At the DFT-PBE level, the (11-20) surface of SiC (space group R-3m) (7.7 Å film) shows a specific surface energy of 2.4 J/m^2. In the lab, SiC (phase not stated) shows a mean surface energy of 2.8 J/m² (ceramic).
According to PET-OMAD-S+D3(BJ) (machine-learned potential), a free-standing 2D crystal of monoclinic ordered BiSbS1.5Te1.5 (space group Cm) (1-layer) has a cleavage energy of 0.6 J/m^2.
According to DFT (LDA), the (100) surface plane of D022 titanium trialuminide (space group I4/mmm) (t_film = 5.7 Å) has a WF of 4.6 eV.
At the DFT-PBEsol level, trigonal lithium hexafluorozirconate shows a calculated bandgap of 6.8 eV.